First-principles data

Calculations on the reaction SiHCl3(g) → SiCl3* + H* (dissociative adsorption) at the two atoms of one dimer (bare Si and bare Si) on otherwise Cl-covered Si(001)-2×1 (2.36 nm² cell) with r2SCAN+rVV10 yield a change in zero-point energy from the adsorbed initial state to the transition state of -0.03 eV, a vibrational zero-point contribution to the saddle-point energy relative to the reactants at infinite separation of -0.02 eV, a ZPE(adsorbed pre-reaction complex) − ZPE(separated reactants) of 0.01 eV and a zero-point correction to the reaction energy (from the separated reactants to the product) of 0.02 eV. Calculations on the etch step (*O)3SiCl + HF(g) → (*O)3SiF + HCl(g) (HF replacing Cl) on SiO$_2$(101) surface in the α-cristobalite phase with a silanol number of 4.9 OH/nm² (single silanols) (1.63 nm² cell) with r2SCAN+rVV10 yield a ΔE$_{ZPE}$, adsorbed reactant to TS of -0.07 eV, a transition-state ZPVE relative to that of the separated reactants of 0.01 eV, a zero-point energy term in the adsorption energy of the pre-reaction complex of 0.08 eV and a change in zero-point energy from isolated reactants to isolated products of -0.03 eV.